Computed values

## AlAgZn (P-6m2)
PET-MAD-S 1.6 (machine-learned potential) results
E_f: 0.09 eV/atom

## orthorhombic NbTa₂Mo₃ (Amm2, no. 38)
BEEF-vdW results
E_f: -0.11 eV/atom

## trigonal In₂CCl₂ (P-3m1, no. 164)
RPA@r2SCAN results
E_f: -0.27 eV/atom

## Na2In3Br5 (C2/m)
PET-MAD-S 1.6 (machine-learned potential) results
E_f: -1.23 eV/atom

## TaNb2AlB8 (P6/mmm)
MS2 results
remark: doubtful: it includes the strain energy of another functional's geometry
E_f: -0.53 eV/atom

## trigonal Ba₃Au₂Cu₂As₄ (P-3m1, no. 164)
HSE06 hybrid DFT results
E_f: -0.73 eV/atom

## cubic ordered Hf₀.₅Zr₀.₅Mo₂ (F-43m, no. 216)
WC results
E_f: -0.15 eV/atom

## FrRbTiCl6 (F-43m)
r2SCAN meta-GGA results
E_f: -2.12 eV/atom

## V3Te2 (I4/mmm)
optB88-vdW results
remark: doubtful: it includes the strain energy of another functional's geometry
E_f: -0.18 eV/atom

## tetragonal WPt₂Al (P4/mmm, no. 123)
TM results
E_f: -0.50 eV/atom

## hexagonal HfAgGe (P-6m2, no. 187)
r2SCAN meta-GGA results
E_f: -0.17 eV/atom

## monoclinic Sc₆AsP₂S₃ (C2/m, no. 12)
DFT (PBEsol) results
E_f: -1.81 eV/atom

## tetragonal ordered In₀.₂Al₀.₈Sb (I-4, no. 82)
r2SCAN meta-GGA results
E_f: -0.26 eV/atom

## SrCaSnO4 (Pmc21)
MACE-MPA-0 (machine-learned potential) results
E_f: -2.57 eV/atom

## InGa3PAs3 (Pmm2)
r2SCAN meta-GGA results
E_f: -0.44 eV/atom

## orthorhombic ordered Zr₂Si₀.₅Ge₀.₅ (Imma, no. 74)
HSE06 hybrid DFT results
E_f: -0.73 eV/atom